Computed values

hexagonal Pt₂In₂Sn (P6₃/mmc) / DFT (LDA) / V/N: 20.4 Å³/atom